DFT results

O-vacancy defect in low-density a-InGaZnO₄ (5.53 g cm⁻³), 168-atom supercell, sample 7, EF at the CBM, referenced to ½O₂ by HSE06 (relaxed in HSE06) (remark: a learned potential made the glass; not checked against measurements; corrected for the glass's own relaxation) → E_form (q = 0, most stable site) 2.35 eV
H_i defect in amorphous In-Ga-Zn oxide, cation ratio In:Ga:Zn = 4:1:1, sample average, EF set to the CBM, μ = ½E(H₂) by DD-PBE0 (remark: a learned potential made the glass; not checked against measurements) → E_form (q = +1, most stable site) -1.13 eV, formation energy of the charge -1 defect at its most stable site, with only hydrides counted in the -1 state 0.41 eV
interstitial H in amorphous In-Zn oxide (In:Zn = 5:1), 174-atom sample no. 6, Fermi level at the conduction band minimum, against ½H2 by HSE06 (relaxed in HSE06) (remark: a learned potential made the glass; not checked against measurements; includes a lasting rearrangement of the glass) → minimum E_form over sites (q = -1, hydroxyl next to 2 trapped electrons) 0.67 eV
interstitial H in amorphous Ga2O3, 180-atom sample no. 8, Fermi level at the conduction band minimum, against ½H2 by DFT-HSE06 (remark: a learned potential made the glass; not checked against measurements) → E_form (q = +1, most stable site) 0.00 eV, formation energy of the charge -1 defect at its most stable site, with only hydrides counted in the -1 state 0.23 eV
H interstitial in amorphous In-Ga-O (In:Ga = 1:2), 180-atom supercell, sample 5, EF at the CBM, referenced to ½H₂ by DFT-r2SCAN (remark: a learned potential made the glass; not checked against measurements; includes a lasting rearrangement of the glass) → minimum E_form over sites (q = -1, hydroxyl next to 2 trapped electrons) 0.25 eV
O vacancy in amorphous Ga–Zn–O with a cation ratio Ga:Zn of 2:1, sample average, EF set to the CBM, μ = ½E(O₂) by HISS (remark: a learned potential made the glass; not checked against measurements) → E_form (q = +2, most stable site) 4.29 eV, E_form (q = 0, most stable site) 3.17 eV
O vacancy in amorphous In–Zn–O with a cation ratio In:Zn of 1:2, 156-atom supercell, sample 1, EF at the CBM, referenced to ½O₂ by DFT-HSE06 (remark: a learned potential made the glass; not checked against measurements) → E_form (q = +2, most stable site) 1.66 eV, E_form (q = 0, most stable site) 2.63 eV
interstitial H in amorphous In-Ga-Zn oxide (In:Ga:Zn = 10:1:1), 177-atom sample no. 5, Fermi level at the conduction band minimum, against ½H2 by DD-PBE0 (remark: a learned potential made the glass; not checked against measurements) → E_form (q = +1, most stable site) -1.48 eV, formation energy of the charge -1 defect at its most stable site, with only hydrides counted in the -1 state 0.70 eV
an O vacancy in amorphous In-Ga-Zn oxide (In:Ga:Zn = 5:1:3), 168-atom sample no. 2, Fermi level at the conduction band minimum, against ½O2 by DD-PBE0 (remark: a learned potential made the glass; not checked against measurements) → E_form (q = +2, most stable site) 2.20 eV, E_form (q = 0, most stable site) 2.29 eV
V_O in amorphous In-Ga-Zn-O (In:Ga:Zn = 2:3:1 at. ratio), 174-atom supercell, sample 2, EF at the CBM, referenced to ½O₂ by DFT-r2SCAN (remark: a learned potential made the glass; not checked against measurements) → E_form (q = +2, most stable site) 1.66 eV, E_form (q = 0, most stable site) 2.62 eV
O vacancy in amorphous In–Zn–O with a cation ratio In:Zn of 1:5, 150-atom supercell, sample 4, EF at the CBM, referenced to ½O₂ by DFT-r2SCAN (remark: a learned potential made the glass; not checked against measurements; corrected for the glass's own relaxation; the neutral vacancy may ionise in a larger cell) → E_form (q = 0, most stable site) 2.99 eV
O vacancy in amorphous Ga–Zn–O with a cation ratio Ga:Zn of 1:2, 156-atom supercell, sample 2, EF at the CBM, referenced to ½O₂ by HISS (remark: a learned potential made the glass; not checked against measurements; corrected for the glass's own relaxation) → E_form (q = 0, most stable site) 3.44 eV
interstitial H in amorphous In-Ga-Zn oxide (In:Ga:Zn = 5:1:6), 162-atom sample no. 2, Fermi level at the conduction band minimum, against ½H2 by HISS (remark: a learned potential made the glass; not checked against measurements) → E_form (q = +1, most stable site) -0.76 eV, formation energy of the charge -1 defect at its most stable site, with only hydrides counted in the -1 state 0.34 eV
O vacancy in amorphous In–Zn–O with a cation ratio In:Zn of 1:1, sample average, EF set to the CBM, μ = ½E(O₂) by DD-PBE0 (remark: a learned potential made the glass; not checked against measurements) → E_form (q = +2, most stable site) 2.11 eV, E_form (q = 0, most stable site) 2.26 eV
interstitial H in amorphous In-Ga-Zn oxide (In:Ga:Zn = 1:3:6), 154-atom sample no. 2, Fermi level at the conduction band minimum, against ½H2 by HSE06 (relaxed in HSE06) (remark: a learned potential made the glass; not checked against measurements) → E_form (q = +1, most stable site) -0.84 eV, formation energy of the charge -1 defect at its most stable site, with only hydrides counted in the -1 state 0.37 eV, minimum E_form over sites (q = -1, hydroxyl next to 2 trapped electrons) -0.09 eV
H_i defect in amorphous In-Ga-Zn oxide, cation ratio In:Ga:Zn = 1:1:2, 162-atom supercell, sample 1, EF at the CBM, referenced to ½H₂ by DFT-r2SCAN (remark: a learned potential made the glass; not checked against measurements; includes a lasting rearrangement of the glass) → minimum E_form over sites (q = -1, hydroxyl next to 2 trapped electrons) 0.11 eV
O-site vacancy in the amorphous phase of In₂O₃, 180-atom supercell, sample 3, EF at the CBM, referenced to ½O₂ by HISS (remark: a learned potential made the glass; not checked against measurements) → E_form (q = +2, most stable site) 2.54 eV, E_form (q = 0, most stable site) 2.99 eV
H_i defect in amorphous In-Ga-Zn oxide, cation ratio In:Ga:Zn = 4:2:3, 168-atom supercell, sample 4, EF at the CBM, referenced to ½H₂ by HISS (remark: a learned potential made the glass; not checked against measurements; includes a lasting rearrangement of the glass) → minimum E_form over sites (q = -1, hydroxyl next to 2 trapped electrons) -0.09 eV
V_O in amorphous In-Ga-Zn-O (In:Ga:Zn = 1:2:1 at. ratio), 171-atom supercell, sample 7, EF at the CBM, referenced to ½O₂ by DFT-HSE06 (remark: a learned potential made the glass; not checked against measurements) → E_form (q = +2, most stable site) 2.21 eV, E_form (q = 0, most stable site) 2.51 eV
H interstitial in amorphous Ga-Zn-O (Ga:Zn = 1:1), 162-atom supercell, sample 1, EF at the CBM, referenced to ½H₂ by DD-PBE0 (remark: a learned potential made the glass; not checked against measurements; includes a lasting rearrangement of the glass) → minimum E_form over sites (q = -1, hydroxyl next to 2 trapped electrons) -0.48 eV
interstitial H in amorphous In-Ga-Zn oxide (In:Ga:Zn = 2:1:2), 161-atom sample no. 7, Fermi level at the conduction band minimum, against ½H2 by DFT-r2SCAN (remark: a learned potential made the glass; not checked against measurements; the trap may ionise in a larger cell; includes a lasting rearrangement of the glass) → minimum E_form over sites (q = -1, hydroxyl next to 2 trapped electrons) -0.06 eV
H_i defect in amorphous In-Ga-Zn oxide, cation ratio In:Ga:Zn = 3:2:1, 174-atom supercell, sample 2, EF at the CBM, referenced to ½H₂ by HISS (remark: a learned potential made the glass; not checked against measurements) → E_form (q = +1, most stable site) -0.70 eV, formation energy of the charge -1 defect at its most stable site, with only hydrides counted in the -1 state 0.43 eV
V_O in amorphous In-Ga-Zn-O (In:Ga:Zn = 3:1:2 at. ratio), 168-atom supercell, sample 5, EF at the CBM, referenced to ½O₂ by DD-PBE0 (remark: a learned potential made the glass; not checked against measurements) → E_form (q = +2, most stable site) 2.59 eV, E_form (q = 0, most stable site) 2.43 eV
H_i defect in amorphous In-Ga-Zn oxide, cation ratio In:Ga:Zn = 1:3:2, 168-atom supercell, sample 5, EF at the CBM, referenced to ½H₂ by DD-PBE0 (remark: a learned potential made the glass; not checked against measurements) → E_form (q = +1, most stable site) -0.35 eV, formation energy of the charge -1 defect at its most stable site, with only hydrides counted in the -1 state 0.14 eV
H interstitial in amorphous In-Ga-O (In:Ga = 1:5), 180-atom supercell, sample 4, EF at the CBM, referenced to ½H₂ by HSE06 (relaxed in HSE06) (remark: a learned potential made the glass; not checked against measurements) → E_form (q = +1, most stable site) -0.52 eV, formation energy of the charge -1 defect at its most stable site, with only hydrides counted in the -1 state -0.05 eV
interstitial H in amorphous In-Zn oxide (In:Zn = 2:1), 168-atom sample no. 8, Fermi level at the conduction band minimum, against ½H2 by DFT-r2SCAN (remark: a learned potential made the glass; not checked against measurements; corrected for the glass's own relaxation) → E_form (q = +1, most stable site) -1.74 eV
O vacancy in amorphous In–Zn–O with a cation ratio In:Zn of 1:3, 153-atom supercell, sample 7, EF at the CBM, referenced to ½O₂ by DFT-HSE06 (remark: a learned potential made the glass; not checked against measurements) → E_form (q = +2, most stable site) 1.12 eV, E_form (q = 0, most stable site) 1.84 eV
H_i defect in amorphous In-Ga-Zn oxide, cation ratio In:Ga:Zn = 3:1:1, 168-atom supercell, sample 3, EF at the CBM, referenced to ½H₂ by DFT-HSE06 (remark: a learned potential made the glass; not checked against measurements; includes a lasting rearrangement of the glass) → minimum E_form over sites (q = -1, hydroxyl next to 2 trapped electrons) 0.16 eV
H_i defect in amorphous In-Ga-Zn oxide, cation ratio In:Ga:Zn = 1:1:4, 156-atom supercell, sample 4, EF at the CBM, referenced to ½H₂ by DD-PBE0 (remark: a learned potential made the glass; not checked against measurements) → E_form (q = +1, most stable site) -0.49 eV, formation energy of the charge -1 defect at its most stable site, with only hydrides counted in the -1 state -0.25 eV
an O vacancy in amorphous In-Ga oxide (In:Ga = 3:1), 180-atom sample no. 8, Fermi level at the conduction band minimum, against ½O2 by DFT-HSE06 (remark: a learned potential made the glass; not checked against measurements) → E_form (q = 0, most stable site) 2.27 eV
V_O in amorphous In-Ga-Zn-O (In:Ga:Zn = 1:4:1 at. ratio), 174-atom supercell, sample 8, EF at the CBM, referenced to ½O₂ by DFT-HSE06 (remark: a learned potential made the glass; not checked against measurements) → E_form (q = +2, most stable site) 2.88 eV, E_form (q = 0, most stable site) 2.67 eV
H interstitial in amorphous In-Ga-O (In:Ga = 2:1), 180-atom supercell, sample 8, EF at the CBM, referenced to ½H₂ by DFT-HSE06 (remark: a learned potential made the glass; not checked against measurements; includes a lasting rearrangement of the glass) → minimum E_form over sites (q = -1, hydroxyl next to 2 trapped electrons) 0.47 eV